DFT results

Ruddlesden-Popper Ba2SnO4 (space group I4/mmm), K on Ba's site
functional: r²SCAN, against HSE06's band edges
min(ET − EV, EC − ET) for the deepest defect level: 0.83 eV
acceptor level above the VBM: 0.83 eV

I2Sn2Te (space group P21/m, No. 11), interstitial hydrogen atom (H_i)
functional: r²SCAN+rVV10, against HSE06's band edges
min(ET − EV, EC − ET) for the deepest defect level: 0.55 eV
position of the defect's donor level below E_CBM: 0.94 eV
acceptor level above the VBM: 0.55 eV
formation energy of H_i⁺ at the VBM: 1.13 eV

O8Sr6Zr (space group Fm-3m, No. 225), sodium dopant on a strontium site (NaSr)
functional: r²SCAN, against HSE06's band edges
min(ET − EV, EC − ET) for the deepest defect level: 1.09 eV
dopant acceptor ionization energy EA − EV: 1.09 eV

AgGaSeTe (space group I212121, No. 24), zinc dopant on a gallium site (ZnGa)
functional: a hydrogen-like model (on r²SCAN+rVV10's band mass)
remark: a hydrogen-like estimate
min(ET − EV, EC − ET) for the deepest defect level: 0.04 eV
dopant acceptor ionization energy EA − EV: 0.04 eV